Calculated properties

With PBEsol, we obtain for Ge<sub>13</sub>C (space group I-4m2) (+2% biaxial strain in the (001) plane) a softest optical mode frequency at q = 0 (negative if unstable) of 47.93 1/cm.

Calculations on BaAuIn<sub>2</sub>Si (space group I4mm) with PBEsol yield a density of electronic states g(E) within roughly 0.2 eV on either side of the Fermi level of 0.349 states/eV per atom, an arithmetic mean of the Voigt and Reuss shear moduli of 29.30 GPa, an E<sub>VRH</sub> of 75.97 GPa, a C<sub>11</sub> of 82.35 GPa, a C<sub>12</sub> of 49.34 GPa and a C<sub>13</sub> of 48.95 GPa.

Calculations on TiMo<sub>2</sub> (space group P4/nmm) with r2SCAN yield a volume of 16 Å3/atom.

With PBEsol, we obtain for TaPd2Pt (space group P4/mmm) (on the lattice of VPd2Pt) a softest optical mode frequency at q = 0 (negative if unstable) of 126.9 1/cm.

With PBEsol, we obtain for Rb4ClBr3 (space group Pm-3m) a static dielectric constant ε<sub>0</sub> of 6. When RbCl0.25Br0.75 (alloy, Fm-3m) is measured, the static permittivity is 5.08 (single crystal, 298 K).

Calculations on ScZrRuCo (space group F-43m) with PBEsol yield a volume of 16 Å3/atom.

With PBEsol+D3(BJ), we obtain for eta-AuSn<sub>4</sub> (space group Ccce) a density of electronic states g(E) within roughly 0.2 eV on either side of the Fermi level of 0.418 states/eV per atom.

Calculations on P2O5 (space group Fdd2) with PBEsol yield a static dielectric constant ε<sub>0</sub> of 5.